Relaxed structures from a DFT study of these cases:
- an N vacancy with added 2 H near the interface of pseudomorphic Al0.25Ga0.75N on GaN(0001)
- an N vacancy near the interface of pseudomorphic Al0.25Ga0.75N on GaN(0001)

They can include metastable forms and reference structures, such as a clean host or a free molecule. Learned potentials proposed many of the starting structures, and made any amorphous part.

A periodic cell (Al20Ga140H2N159, charge +1), relaxed in r2SCAN:
321
Lattice="12.7344 0 0 0 11.0283 0 0 0 25.7721" pbc="T T T"
N 3.173 1.849 0.669
N 6.354 1.849 0.716
N 9.537 1.846 0.665
N 12.724 1.848 0.712
N 1.579 4.603 0.715
N 4.764 4.601 0.714
N 7.942 4.601 0.713
N 11.132 4.6 0.71
N 3.174 7.363 0.716
N 6.355 7.361 0.668
N 9.537 7.362 0.708
N 12.724 7.361 0.666
N 1.583 10.12 0.71
N 4.764 10.12 0.714
N 7.947 10.117 0.711
N 11.128 10.117 0.708
Ga 1.588 0.933 1.333
Ga 4.757 0.933 1.338
Ga 7.95 0.93 1.331
Ga 11.124 0.931 1.327
Ga 3.171 3.679 1.337
Ga 6.351 3.685 1.35
Ga 9.535 3.678 1.328
Ga 12.722 3.684 1.343
Ga 1.575 6.446 1.331
Ga 4.771 6.441 1.333
Ga 7.94 6.444 1.33
Ga 11.133 6.444 1.323
Ga 3.173 9.203 1.339
Ga 6.354 9.193 1.333
Ga 9.537 9.199 1.338
Ga 12.723 9.197 1.324
N 1.581 0.935 3.293
N 4.75 0.938 3.3
N 7.937 0.93 3.289
N 11.118 0.933 3.283
N 3.16 3.688 3.299
N 6.339 3.689 3.307
N 9.525 3.684 3.284
N 12.716 3.687 3.299
N 4.762 6.439 3.293
N 7.934 6.444 3.288
N 11.121 6.445 3.28
N 1.572 6.451 3.295
N 3.169 9.21 3.292
N 6.346 9.199 3.292
N 9.528 9.201 3.291
N 12.717 9.209 3.281
Ga 6.347 1.849 3.926
Ga 9.527 1.849 3.918
Ga 12.715 1.843 3.914
Ga 3.163 1.858 3.942
Ga 1.571 4.609 3.92
Ga 4.747 4.604 3.941
Ga 7.935 4.606 3.92
Ga 11.116 4.604 3.908
Ga 3.177 7.373 3.902
Ga 6.348 7.364 3.927
Ga 9.526 7.362 3.911
Ga 12.704 7.373 3.898
Ga 1.576 10.125 3.916
Ga 4.759 10.127 3.924
Ga 7.938 10.121 3.92
Ga 11.119 10.122 3.908
N 9.518 1.849 5.873
N 12.71 1.838 5.87
N 3.153 1.874 5.913
N 6.341 1.851 5.886
N 1.554 4.634 5.893
N 4.726 4.603 5.913
N 7.924 4.605 5.878
N 11.108 4.603 5.863
N 3.182 7.385 5.86
N 6.341 7.366 5.886
N 9.519 7.362 5.869
N 12.689 7.386 5.856
N 1.576 10.127 5.879
N 4.756 10.136 5.886
N 7.934 10.12 5.879
N 11.109 10.122 5.864
Ga 1.567 6.5 6.406
Ga 1.568 0.933 6.516
Ga 4.751 0.943 6.521
Ga 7.931 0.928 6.512
Ga 11.106 0.928 6.489
Ga 6.334 3.686 6.519
Ga 9.516 3.684 6.503
Ga 12.698 3.681 6.487
Ga 4.753 6.446 6.517
Ga 7.933 6.44 6.506
Ga 11.107 6.438 6.479
Ga 3.171 9.216 6.512
Ga 6.344 9.206 6.514
Ga 9.523 9.197 6.503
Ga 12.704 9.226 6.487
Ga 3.119 3.711 6.565
N 11.071 0.888 8.446
N 12.631 3.599 8.416
N 11.11 6.421 8.438
N 1.591 6.648 8.39
N 12.706 9.226 8.446
N 1.571 0.923 8.484
N 4.756 0.939 8.486
N 7.927 0.92 8.471
N 6.326 3.681 8.477
N 9.504 3.674 8.46
H 1.715 5.651 8.527
N 4.758 6.438 8.48
N 7.936 6.43 8.464
N 3.18 9.225 8.479
N 6.345 9.201 8.474
N 9.519 9.177 8.465
N 3.081 3.711 8.567
Ga 12.65 7.397 9.023
Ga 12.648 1.745 9.085
Ga 3.179 1.825 9.135
Ga 6.353 1.848 9.12
Ga 9.511 1.841 9.101
Ga 4.747 4.603 9.137
Ga 7.928 4.598 9.107
Ga 11.096 4.583 9.083
Ga 9.521 7.343 9.097
Ga 3.229 7.414 9.129
Ga 6.364 7.363 9.098
Ga 1.575 10.114 9.111
Ga 4.771 10.132 9.122
Ga 7.939 10.114 9.108
Ga 11.096 10.1 9.099
Ga 1.398 4.02 9.554
N 11.123 4.596 11.045
N 12.586 7.452 10.971
N 6.37 1.829 11.077
N 9.537 1.838 11.056
N 12.695 1.761 11.055
N 3.168 1.922 11.102
N 4.905 4.603 11.073
N 7.994 4.603 11.064
N 9.553 7.348 11.055
N 3.244 7.358 11.075
N 6.419 7.386 11.052
N 1.595 10.116 11.071
N 4.765 10.132 11.08
N 7.956 10.114 11.065
N 11.113 10.111 11.056
H 0.745 7.066 11.252
Ga 12.714 3.636 11.605
Ga 1.595 0.933 11.724
Ga 4.773 0.939 11.733
Ga 7.959 0.912 11.716
Ga 11.099 0.901 11.719
Ga 6.441 3.658 11.716
Ga 9.555 3.664 11.71
Ga 4.901 6.443 11.712
Ga 7.981 6.433 11.712
Ga 11.107 6.412 11.711
Ga 3.18 9.191 11.723
Ga 6.369 9.212 11.716
Ga 9.537 9.181 11.699
Ga 12.712 9.264 11.716
Ga 3.328 3.744 11.844
Ga 2.273 5.924 11.961
N 0.059 3.676 13.566
N 9.565 9.182 13.643
N 1.645 0.927 13.677
N 4.769 0.923 13.685
N 8.008 0.931 13.672
N 11.123 0.929 13.672
N 9.585 3.633 13.666
N 6.409 3.667 13.661
N 1.61 6.432 13.712
N 4.838 6.444 13.678
N 7.954 6.445 13.669
N 11.202 6.444 13.652
N 0.015 9.149 13.657
N 6.385 9.149 13.672
N 3.201 9.186 13.662
N 3.257 3.593 13.79
Ga 0.02 1.833 14.273
Al 3.214 1.797 14.324
Ga 6.39 1.831 14.307
Al 9.566 1.833 14.283
Ga 1.629 4.551 14.34
Ga 4.837 4.59 14.341
Ga 7.997 4.591 14.301
Ga 11.185 4.584 14.266
Al 0.031 7.343 14.259
Ga 9.575 7.348 14.293
Ga 3.23 7.369 14.338
Al 6.4 7.351 14.289
Ga 1.605 10.101 14.301
Ga 4.799 10.101 14.304
Ga 7.977 10.104 14.296
Ga 11.152 10.101 14.296
N 3.201 1.813 16.205
N 9.567 1.833 16.171
N 0.016 1.873 16.229
N 11.205 4.567 16.222
N 0.023 7.344 16.154
N 6.391 7.347 16.177
N 9.574 7.381 16.242
N 1.636 10.082 16.249
N 8.008 10.086 16.247
N 11.129 10.084 16.243
N 6.384 1.868 16.257
N 1.579 4.56 16.271
N 4.838 4.577 16.279
N 7.954 4.573 16.25
N 3.21 7.383 16.271
N 4.763 10.082 16.254
Ga 11.153 0.918 16.849
Ga 11.173 6.428 16.845
Ga 1.606 0.913 16.865
Ga 4.792 0.91 16.875
Ga 7.984 0.917 16.86
Al 0.015 3.665 16.861
Ga 3.211 3.653 16.869
Al 6.396 3.669 16.867
Ga 9.577 3.664 16.851
Ga 1.602 6.43 16.859
Ga 4.81 6.435 16.879
Ga 7.976 6.431 16.86
Ga 0.014 9.172 16.854
Al 3.2 9.19 16.865
Ga 6.387 9.178 16.863
Al 9.568 9.184 16.851
N 0.01 3.67 18.743
N 3.194 9.19 18.748
N 9.562 9.186 18.737
N 1.631 0.934 18.814
N 4.757 0.933 18.822
N 8.005 0.934 18.811
N 11.122 0.935 18.802
N 3.198 3.634 18.818
N 9.567 3.636 18.803
N 6.384 3.672 18.751
N 1.57 6.449 18.809
N 7.94 6.45 18.81
N 11.19 6.447 18.799
N 4.822 6.451 18.823
N 0.01 9.146 18.806
N 6.379 9.149 18.813
Ga 0.008 1.841 19.422
Al 3.193 1.833 19.42
Ga 6.381 1.841 19.425
Al 9.563 1.836 19.413
Ga 1.597 4.588 19.419
Ga 4.795 4.588 19.424
Ga 7.969 4.589 19.419
Ga 11.16 4.59 19.418
Al 0.01 7.348 19.415
Ga 3.194 7.357 19.422
Al 6.382 7.351 19.422
Ga 9.565 7.356 19.414
Ga 1.605 10.102 19.421
Ga 4.782 10.102 19.426
Ga 7.977 10.103 19.418
Ga 11.147 10.103 19.414
N 3.187 1.838 21.305
N 9.556 1.839 21.299
N 0.004 7.352 21.3
N 6.373 7.353 21.306
N 0.003 1.877 21.374
N 6.372 1.876 21.376
N 1.563 4.577 21.372
N 4.813 4.577 21.376
N 7.932 4.577 21.372
N 11.18 4.578 21.371
N 3.187 7.391 21.375
N 9.557 7.391 21.369
N 1.628 10.091 21.374
N 4.747 10.09 21.377
N 7.996 10.091 21.372
N 11.114 10.091 21.368
Ga 1.601 0.924 21.978
Ga 4.772 0.924 21.979
Ga 7.97 0.924 21.977
Ga 11.139 0.924 21.976
Al 0.003 3.678 21.977
Ga 3.187 3.669 21.978
Al 6.371 3.677 21.979
Ga 9.555 3.669 21.977
Ga 1.588 6.437 21.977
Ga 4.786 6.438 21.979
Ga 7.958 6.438 21.977
Ga 11.153 6.438 21.976
Ga 0.002 9.183 21.975
Al 3.186 9.191 21.98
Ga 6.372 9.184 21.979
Al 9.554 9.191 21.974
N 1.623 0.945 23.932
N 4.737 0.945 23.933
N 7.989 0.944 23.931
N 11.104 0.944 23.93
N 3.179 3.641 23.933
N 9.546 3.64 23.931
N 6.363 3.68 23.87
N 12.731 3.681 23.868
N 1.554 6.458 23.932
N 4.806 6.457 23.933
N 7.92 6.457 23.931
N 11.174 6.457 23.931
N 3.18 9.195 23.871
N 6.363 9.155 23.933
N 9.546 9.194 23.865
N 12.73 9.155 23.93
Al 3.179 1.844 24.542
Ga 6.362 1.848 24.534
Al 9.545 1.843 24.539
Ga 12.73 1.847 24.531
Ga 1.584 4.598 24.533
Ga 4.774 4.597 24.533
Ga 7.95 4.597 24.532
Ga 11.142 4.597 24.53
Ga 3.18 7.361 24.533
Al 6.362 7.357 24.541
Ga 9.546 7.361 24.528
Al 12.73 7.357 24.539
Ga 1.591 10.113 24.53
Ga 4.768 10.114 24.533
Ga 7.958 10.112 24.531
Ga 11.133 10.112 24.528

A periodic cell (Al20Ga140H2N159, charge +1), relaxed in r2SCAN:
321
Lattice="12.7344 0 0 0 11.0283 0 0 0 25.7721" pbc="T T T"
N 3.197 1.849 0.668
N 6.385 1.85 0.709
N 0.013 1.854 0.713
N 9.568 1.851 0.672
N 1.605 4.604 0.715
N 4.794 4.602 0.71
N 7.978 4.604 0.713
N 11.161 4.602 0.714
N 0.012 7.362 0.669
N 3.198 7.366 0.709
N 6.387 7.363 0.66
N 9.567 7.364 0.712
N 1.606 10.124 0.706
N 4.792 10.119 0.705
N 7.977 10.119 0.71
N 11.153 10.125 0.713
Ga 1.606 0.936 1.333
Ga 4.789 0.933 1.325
Ga 7.982 0.932 1.333
Ga 11.155 0.938 1.341
Ga 3.2 3.682 1.331
Ga 6.388 3.685 1.339
Ga 9.571 3.682 1.342
Ga 1.601 6.448 1.329
Ga 4.8 6.448 1.317
Ga 7.971 6.446 1.332
Ga 11.159 6.442 1.333
Ga 0.012 9.2 1.324
Ga 3.198 9.208 1.33
Ga 6.384 9.195 1.327
Ga 9.566 9.201 1.344
Ga 0.016 3.688 1.35
N 1.603 0.944 3.295
N 4.799 0.938 3.282
N 7.985 0.937 3.292
N 11.167 0.948 3.305
N 0.026 3.698 3.309
N 3.206 3.692 3.297
N 6.399 3.691 3.293
N 9.583 3.694 3.306
N 7.979 6.448 3.291
N 11.158 6.44 3.293
N 1.61 6.457 3.293
N 4.806 6.452 3.272
N 0.014 9.216 3.279
N 3.203 9.222 3.281
N 6.39 9.204 3.285
N 9.571 9.206 3.299
Ga 3.205 1.844 3.909
Ga 6.392 1.854 3.92
Ga 9.571 1.857 3.936
Ga 1.615 4.617 3.923
Ga 4.81 4.617 3.899
Ga 7.988 4.612 3.927
Ga 0.004 7.382 3.898
Ga 3.22 7.383 3.884
Ga 6.392 7.369 3.92
Ga 9.57 7.367 3.924
Ga 1.607 10.13 3.913
Ga 4.801 10.128 3.911
Ga 7.979 10.126 3.922
Ga 11.159 10.135 3.922
Ga 0.021 1.87 3.952
Ga 11.176 4.608 3.952
N 3.238 7.402 5.832
N 12.729 7.397 5.845
N 3.208 1.84 5.866
N 0.029 1.898 5.932
N 6.394 1.86 5.881
N 9.571 1.862 5.894
N 1.643 4.641 5.907
N 4.824 4.621 5.859
N 7.997 4.612 5.889
N 11.203 4.605 5.933
N 6.395 7.369 5.878
N 9.574 7.369 5.884
N 1.608 10.136 5.873
N 4.808 10.133 5.868
N 7.979 10.128 5.881
N 11.155 10.147 5.88
Ga 3.247 3.682 6.423
Ga 1.622 6.525 6.39
Ga 1.61 0.939 6.519
Ga 4.808 0.933 6.503
Ga 7.981 0.935 6.518
Ga 11.162 0.952 6.525
Ga 6.404 3.695 6.514
Ga 9.587 3.695 6.53
Ga 7.983 6.45 6.514
Ga 4.8 6.457 6.493
Ga 11.165 6.456 6.517
Ga 0.008 9.229 6.5
Ga 3.212 9.23 6.494
Ga 6.39 9.205 6.509
Ga 9.569 9.21 6.513
Ga 0.082 3.733 6.614
N 1.609 6.745 8.309
N 3.304 3.599 8.404
N 1.595 0.93 8.478
N 4.807 0.927 8.461
N 7.97 0.928 8.478
N 11.143 0.947 8.48
N 6.377 3.692 8.482
N 9.577 3.69 8.495
H 2.396 4.042 8.537
N 4.78 6.444 8.457
N 7.97 6.436 8.472
N 11.156 6.441 8.48
N 6.382 9.191 8.468
N 9.555 9.195 8.473
N 3.213 9.255 8.453
N 12.72 9.255 8.456
H 1.59 5.777 8.619
N 0.109 3.72 8.664
Ga 3.205 1.773 9.106
Ga 6.383 1.848 9.111
Ga 9.554 1.847 9.121
Ga 4.798 4.624 9.116
Ga 7.974 4.605 9.113
Ga 11.155 4.609 9.139
Ga 3.244 7.439 9.087
Ga 6.383 7.356 9.104
Ga 9.553 7.356 9.113
Ga 12.692 7.442 9.095
Ga 1.596 10.119 9.104
Ga 4.81 10.127 9.105
Ga 7.965 10.113 9.112
Ga 11.128 10.136 9.111
Ga 0.003 1.818 9.153
Ga 1.184 4.534 10.203
N 3.221 7.404 11.034
N 12.665 7.43 11.044
N 12.664 1.648 11.099
N 3.188 1.739 11.053
N 6.358 1.828 11.068
N 9.529 1.827 11.076
N 4.683 4.563 11.069
N 7.948 4.576 11.072
N 11.202 4.558 11.112
N 6.356 7.318 11.057
N 9.538 7.306 11.069
N 1.585 10.076 11.061
N 4.796 10.098 11.061
N 7.946 10.091 11.069
N 11.09 10.071 11.064
Ga 1.576 6.545 11.563
Ga 11.057 0.833 11.743
Ga 1.581 0.854 11.727
Ga 4.798 0.881 11.723
Ga 7.942 0.9 11.716
Ga 3.148 3.527 11.742
Ga 6.341 3.658 11.702
Ga 9.534 3.651 11.729
Ga 4.752 6.418 11.705
Ga 7.944 6.41 11.716
Ga 11.146 6.423 11.724
Ga 9.523 9.144 11.703
Ga 3.197 9.211 11.702
Ga 6.364 9.158 11.71
Ga 12.701 9.223 11.721
Ga 12.648 3.397 11.861
N 6.345 3.657 13.641
N 1.544 6.413 13.564
N 3.174 9.171 13.642
N 9.533 9.161 13.648
N 1.609 0.907 13.681
N 4.733 0.914 13.674
N 7.973 0.916 13.673
N 11.083 0.9 13.696
N 3.159 3.606 13.669
N 9.532 3.618 13.678
N 12.696 3.614 13.732
N 4.791 6.428 13.657
N 7.913 6.428 13.67
N 11.16 6.426 13.673
N 6.356 9.131 13.666
N 12.721 9.14 13.672
Al 12.728 7.327 14.25
Al 3.168 1.799 14.295
Ga 6.354 1.819 14.297
Al 9.53 1.814 14.295
Ga 12.715 1.764 14.348
Ga 1.57 4.58 14.274
Ga 4.76 4.579 14.286
Ga 7.937 4.576 14.295
Ga 11.108 4.581 14.317
Ga 3.163 7.323 14.259
Al 6.354 7.331 14.276
Ga 9.535 7.329 14.297
Ga 1.583 10.077 14.301
Ga 4.768 10.083 14.297
Ga 7.946 10.086 14.294
Ga 11.12 10.072 14.309
N -0.001 7.329 16.146
N 3.173 1.818 16.177
N 9.54 1.821 16.181
N 6.357 1.857 16.246
N 1.55 4.562 16.226
N 4.793 4.558 16.235
N 7.915 4.558 16.244
N 6.356 7.333 16.165
N 3.168 7.366 16.218
N 9.542 7.368 16.246
N 1.615 10.07 16.248
N 4.736 10.072 16.245
N 7.981 10.073 16.245
N 12.724 1.841 16.277
N 11.159 4.561 16.258
N 11.101 10.066 16.255
Al 6.355 3.66 16.849
Al 12.725 3.658 16.848
Ga 1.578 6.419 16.849
Ga 4.769 6.42 16.844
Al 3.176 9.167 16.843
Ga 1.594 0.896 16.872
Ga 4.762 0.904 16.858
Ga 7.954 0.904 16.859
Ga 11.119 0.897 16.872
Ga 3.171 3.653 16.851
Ga 9.536 3.652 16.864
Ga 7.942 6.419 16.854
Ga 11.145 6.424 16.853
Ga 6.359 9.164 16.854
Al 9.539 9.17 16.855
Ga 12.728 9.158 16.852
N 6.361 3.665 18.736
N 12.732 3.665 18.736
N 3.181 9.174 18.732
N 9.546 9.178 18.741
N 1.623 0.923 18.817
N 4.739 0.926 18.808
N 7.987 0.927 18.81
N 11.104 0.924 18.818
N 3.178 3.627 18.802
N 9.546 3.627 18.812
N 1.555 6.44 18.8
N 4.803 6.441 18.798
N 7.922 6.44 18.805
N 11.175 6.443 18.805
N 6.364 9.14 18.805
N 12.731 9.137 18.805
Al 3.182 1.828 19.415
Ga 6.364 1.835 19.416
Al 9.546 1.827 19.419
Ga 12.731 1.834 19.417
Ga 1.583 4.581 19.415
Ga 4.777 4.582 19.412
Ga 7.948 4.581 19.416
Ga 11.146 4.582 19.414
Ga 3.181 7.346 19.413
Al 6.363 7.341 19.41
Ga 9.548 7.347 19.415
Al 12.733 7.341 19.414
Ga 1.596 10.09 19.416
Ga 4.766 10.093 19.413
Ga 7.961 10.095 19.417
Ga 11.134 10.091 19.418
N 3.187 1.835 21.3
N 9.553 1.834 21.303
N 0.003 7.347 21.3
N 6.369 7.347 21.297
N 0.002 1.873 21.37
N 6.37 1.872 21.37
N 1.562 4.572 21.368
N 4.81 4.572 21.367
N 7.929 4.572 21.369
N 11.178 4.572 21.369
N 3.186 7.385 21.367
N 9.554 7.385 21.369
N 1.627 10.085 21.37
N 4.745 10.086 21.367
N 7.995 10.086 21.37
N 11.113 10.085 21.372
Ga 1.601 0.92 21.973
Ga 4.772 0.919 21.973
Ga 7.969 0.919 21.976
Ga 11.139 0.919 21.975
Al 0.003 3.673 21.975
Ga 3.187 3.666 21.974
Al 6.37 3.673 21.974
Ga 9.554 3.665 21.975
Ga 1.588 6.433 21.975
Ga 4.785 6.433 21.973
Ga 7.956 6.433 21.973
Ga 11.152 6.433 21.975
Ga 0.003 9.178 21.976
Al 3.187 9.186 21.973
Ga 6.37 9.178 21.971
Al 9.554 9.186 21.975
N 1.635 0.944 23.928
N 4.749 0.943 23.928
N 8.004 0.943 23.931
N 11.117 0.943 23.931
N 3.192 3.64 23.93
N 9.561 3.639 23.93
N 0.009 3.68 23.867
N 6.377 3.68 23.866
N 1.565 6.456 23.93
N 4.819 6.456 23.928
N 7.934 6.455 23.928
N 11.186 6.456 23.93
N 0.007 9.153 23.931
N 3.192 9.194 23.864
N 6.377 9.153 23.926
N 9.56 9.193 23.867
Ga 0.009 1.847 24.531
Al 3.192 1.842 24.539
Ga 6.378 1.846 24.528
Al 9.562 1.843 24.543
Ga 1.597 4.596 24.531
Ga 4.789 4.596 24.528
Ga 7.967 4.596 24.53
Ga 11.156 4.596 24.532
Al 0.008 7.356 24.54
Ga 3.192 7.36 24.527
Al 6.379 7.356 24.534
Ga 9.561 7.36 24.53
Ga 1.604 10.113 24.526
Ga 4.782 10.111 24.524
Ga 7.973 10.111 24.529
Ga 11.146 10.113 24.531

A periodic cell (Al20Ga140H2N159, charge +5), relaxed in r2SCAN:
321
Lattice="12.7344 0 0 0 11.0283 0 0 0 25.7721" pbc="T T T"
N 3.182 1.842 0.686
N 6.367 1.842 0.724
N 9.548 1.84 0.678
N 12.731 1.844 0.731
N 1.588 4.596 0.737
N 4.774 4.595 0.732
N 7.956 4.597 0.723
N 11.144 4.595 0.73
N 0 7.353 0.685
N 3.18 7.356 0.731
N 6.366 7.355 0.678
N 9.549 7.357 0.722
N 1.591 10.111 0.724
N 4.773 10.11 0.723
N 7.959 10.11 0.723
N 11.138 10.11 0.723
Ga 1.594 0.922 1.327
Ga 4.772 0.922 1.327
Ga 7.962 0.923 1.329
Ga 11.132 0.922 1.329
Ga 3.182 3.673 1.337
Ga 6.368 3.676 1.34
Ga 9.546 3.671 1.328
Ga 12.731 3.678 1.349
Ga 1.585 6.439 1.336
Ga 4.782 6.44 1.328
Ga 7.953 6.439 1.327
Ga 11.143 6.44 1.328
Ga 3.183 9.196 1.339
Ga 6.367 9.187 1.329
Ga 9.548 9.193 1.341
Ga 12.731 9.189 1.328
N 1.588 0.919 3.295
N 4.775 0.921 3.294
N 7.958 0.922 3.296
N 11.133 0.921 3.296
N 3.178 3.678 3.322
N 6.367 3.677 3.305
N 9.545 3.675 3.296
N 12.731 3.68 3.327
N 1.586 6.437 3.318
N 4.778 6.44 3.298
N 7.955 6.437 3.294
N 11.137 6.44 3.296
N 3.181 9.199 3.303
N 6.366 9.193 3.295
N 9.546 9.194 3.303
N 12.729 9.195 3.296
Ga 3.183 1.825 3.893
Ga 6.367 1.837 3.902
Ga 9.544 1.839 3.908
Ga 12.727 1.827 3.895
Ga 1.587 4.601 3.906
Ga 4.784 4.605 3.892
Ga 7.958 4.602 3.9
Ga 11.125 4.605 3.894
Ga 3.19 7.364 3.891
Ga 6.371 7.36 3.905
Ga 9.543 7.359 3.904
Ga 12.72 7.364 3.898
Ga 1.586 10.11 3.904
Ga 4.778 10.112 3.904
Ga 7.955 10.114 3.907
Ga 11.135 10.112 3.906
N 3.182 1.817 5.872
N 6.365 1.839 5.882
N 9.544 1.841 5.883
N 12.725 1.822 5.88
N 4.786 4.607 5.883
N 7.955 4.605 5.878
N 11.119 4.608 5.878
N 3.191 7.373 5.874
N 6.369 7.361 5.878
N 9.542 7.359 5.878
N 12.717 7.37 5.877
N 1.585 10.112 5.883
N 4.778 10.113 5.882
N 7.955 10.114 5.881
N 11.133 10.111 5.882
N 1.582 4.602 5.963
Ga 3.222 3.643 6.399
Ga 12.673 3.65 6.414
Ga 1.588 6.502 6.421
Ga 1.586 0.913 6.482
Ga 4.783 0.913 6.483
Ga 7.956 0.916 6.487
Ga 11.122 0.911 6.484
Ga 6.382 3.672 6.463
Ga 9.531 3.674 6.477
Ga 7.956 6.442 6.485
Ga 11.127 6.45 6.477
Ga 4.782 6.456 6.466
Ga 3.185 9.213 6.483
Ga 6.369 9.195 6.488
Ga 9.54 9.193 6.487
Ga 12.723 9.208 6.488
N 3.195 3.655 8.438
N 1.587 0.924 8.472
N 4.771 0.925 8.469
N 7.953 0.921 8.469
N 11.13 0.92 8.468
N 6.374 3.671 8.469
N 9.536 3.676 8.459
N 12.697 3.666 8.476
Ga 1.58 4.599 8.528
N 4.771 6.448 8.455
N 7.953 6.439 8.466
N 1.593 6.468 8.469
N 11.137 6.451 8.457
N 3.179 9.209 8.469
N 6.364 9.193 8.465
N 9.541 9.193 8.466
N 12.73 9.198 8.47
Ga 4.797 4.6 8.931
Ga 12.723 1.813 9.047
Ga 11.101 4.625 9.026
Ga 3.18 1.822 9.06
Ga 6.367 1.829 9.062
Ga 9.539 1.839 9.071
Ga 7.959 4.61 9.053
Ga 3.197 7.386 9.052
Ga 6.371 7.363 9.077
Ga 9.538 7.364 9.079
Ga 12.714 7.368 9.062
Ga 1.582 10.112 9.08
Ga 4.785 10.114 9.069
Ga 7.953 10.111 9.077
Ga 11.127 10.107 9.068
H 3.536 5.184 10.603
N 12.728 1.827 11.049
N 7.95 4.623 11.039
N 11.088 4.65 11.007
N 4.409 4.765 10.956
N 3.195 7.398 11.048
N 12.714 7.364 11.043
N 4.795 10.108 11.045
N 11.121 10.109 11.046
N 3.17 1.801 11.054
N 6.348 1.837 11.051
N 9.541 1.851 11.054
N 6.368 7.356 11.052
N 9.543 7.352 11.053
N 1.574 10.123 11.065
N 7.951 10.112 11.051
Ga 12.41 3.549 11.646
Ga 1.571 0.904 11.721
Ga 4.806 0.862 11.722
Ga 7.973 0.888 11.707
Ga 11.089 0.883 11.689
Ga 9.52 3.677 11.695
Ga 7.956 6.46 11.713
Ga 11.118 6.47 11.718
Ga 6.383 9.193 11.709
Ga 9.528 9.183 11.684
Ga 12.695 9.247 11.706
Ga 3.202 9.273 11.69
Ga 6.609 3.55 11.77
Ga 4.801 6.553 11.772
Ga 1.588 6.866 11.831
Ga 3.492 3.406 11.903
N 0.115 3.896 13.456
H 0.561 2.99 13.622
N 9.57 3.639 13.647
N 6.361 3.682 13.631
N 3.205 9.211 13.63
N 9.524 9.169 13.627
N 1.603 0.936 13.682
N 7.978 0.944 13.658
N 11.072 0.897 13.651
N 4.726 0.951 13.667
N 3.198 3.637 13.719
N 7.929 6.445 13.661
N 11.185 6.447 13.662
N 1.597 6.543 13.678
N 4.82 6.465 13.687
N 6.365 9.16 13.662
N 12.726 9.16 13.661
Ga 6.36 1.821 14.329
Al 9.529 1.836 14.3
Ga 7.977 4.615 14.324
Ga 11.108 4.626 14.326
Ga 1.691 4.739 14.325
Ga 9.538 7.347 14.312
Al 6.394 7.371 14.309
Al 12.706 7.376 14.323
Ga 1.615 10.049 14.324
Ga 11.086 10.034 14.315
Ga 4.796 10.117 14.324
Ga 7.951 10.11 14.311
Al 3.176 1.804 14.363
Ga 4.822 4.635 14.355
Ga 3.248 7.412 14.357
Ga 12.672 1.381 14.496
N 3.181 1.834 16.209
N 9.55 1.836 16.17
N 6.365 1.877 16.249
N 1.57 4.586 16.218
N 7.935 4.572 16.244
N 11.191 4.564 16.229
N 0.004 7.353 16.181
N 6.375 7.353 16.179
N 9.558 7.38 16.243
N 7.993 10.091 16.244
N 11.11 10.088 16.246
N 12.729 1.844 16.289
N 4.816 4.581 16.26
N 3.194 7.394 16.266
N 1.625 10.088 16.252
N 4.747 10.095 16.252
Ga 1.628 0.902 16.937
Ga 4.781 0.918 16.904
Ga 7.962 0.917 16.886
Ga 11.087 0.903 16.932
Al 0.01 3.676 16.866
Ga 3.194 3.67 16.898
Al 6.378 3.673 16.888
Ga 9.553 3.659 16.887
Ga 4.8 6.446 16.904
Ga 7.957 6.437 16.889
Ga 11.152 6.438 16.888
Ga 1.589 6.452 16.901
Al 3.194 9.196 16.896
Ga 6.373 9.184 16.889
Al 9.544 9.181 16.879
Ga 12.732 9.182 16.899
N 0.009 3.671 18.733
N 9.553 9.187 18.748
N 1.628 0.933 18.844
N 4.746 0.938 18.828
N 7.993 0.938 18.816
N 11.106 0.933 18.84
N 3.185 3.64 18.82
N 9.557 3.637 18.813
N 6.371 3.676 18.753
N 1.563 6.45 18.821
N 7.93 6.45 18.817
N 11.18 6.446 18.814
N 4.812 6.452 18.826
N 0.001 9.151 18.824
N 3.185 9.192 18.76
N 6.369 9.153 18.82
Ga 7.957 4.592 19.448
Ga 11.155 4.587 19.444
Al 0.001 7.349 19.445
Al 6.373 7.354 19.445
Ga 9.553 7.356 19.446
Ga 7.968 10.104 19.447
Ga 0 1.847 19.456
Al 3.191 1.84 19.454
Ga 6.372 1.846 19.453
Al 9.545 1.84 19.451
Ga 1.588 4.59 19.452
Ga 4.788 4.592 19.453
Ga 3.189 7.36 19.455
Ga 1.6 10.097 19.465
Ga 4.774 10.104 19.455
Ga 11.133 10.095 19.459
N 3.185 1.841 21.324
N 9.55 1.84 21.32
N 0.002 7.351 21.317
N 6.369 7.352 21.317
N 0 1.878 21.389
N 6.369 1.876 21.388
N 1.559 4.575 21.386
N 4.809 4.576 21.388
N 7.929 4.576 21.385
N 11.179 4.574 21.381
N 3.184 7.389 21.39
N 9.554 7.389 21.383
N 1.625 10.089 21.396
N 4.744 10.091 21.39
N 7.993 10.091 21.384
N 11.111 10.089 21.391
Ga 1.6 0.925 22.005
Ga 4.77 0.924 22.004
Ga 7.966 0.922 22.001
Ga 11.135 0.923 22.002
Al 0.001 3.677 22.003
Ga 3.185 3.67 22.005
Al 6.369 3.676 22
Ga 9.553 3.669 22.001
Ga 1.585 6.437 22.003
Ga 4.785 6.438 22.002
Ga 7.954 6.437 21.998
Ga 11.151 6.436 22
Ga -0.001 9.179 22.006
Al 3.186 9.189 22.004
Ga 6.37 9.182 22
Al 9.55 9.189 21.999
N 4.74 0.941 23.949
N 7.993 0.94 23.946
N 11.108 0.94 23.947
N 9.552 3.638 23.947
N 0 3.678 23.888
N 6.366 3.678 23.885
N 4.809 6.454 23.949
N 7.925 6.454 23.944
N 11.178 6.453 23.947
N -0.001 9.149 23.95
N 3.183 9.19 23.887
N 6.367 9.152 23.945
N 9.55 9.191 23.882
N 1.625 0.941 23.951
N 3.182 3.639 23.951
N 1.557 6.452 23.95
Ga 6.368 1.844 24.543
Ga 12.733 1.844 24.547
Ga 1.587 4.594 24.55
Ga 4.779 4.594 24.547
Ga 7.955 4.595 24.542
Ga 11.146 4.594 24.547
Ga 3.183 7.357 24.547
Ga 9.55 7.358 24.542
Ga 1.595 10.108 24.543
Ga 4.772 10.108 24.543
Ga 7.963 10.108 24.543
Ga 11.137 10.107 24.543
Al 3.184 1.84 24.556
Al 9.55 1.839 24.552
Al 0 7.352 24.556
Al 6.368 7.354 24.551
